Formula; Case; Theory; Remark; Impurity segregation energy at the most favourable site with respect to a substitutional lattice site in bulk CuAl2 (negative = exothermic) [eV]
Mo substituting for Cu at the (101)[010] symmetric tilt grain boundary in θ-CuAl2; one solute atom per 0.92 nm²; RPBE; "not checked against measurements; a lower structure of the clean boundary exists; the solute relaxes over 1 Å off that site"; -0.01